Calculated properties

crystal & symmetry & theory & remark & energy of mixing from InAl2SbAs2 and InGa2SbAs2 in the Imm2 structure [meV/atom] \\
\hline
InAlGaSbAs2 & C2 & HSE06 & doubtful: it includes the strain energy of another functional's geometry & 1.524 \\
In2AlGa3Sb2As4 & C2 & HSE06 & doubtful: it includes the strain energy of another functional's geometry & 6.462 \\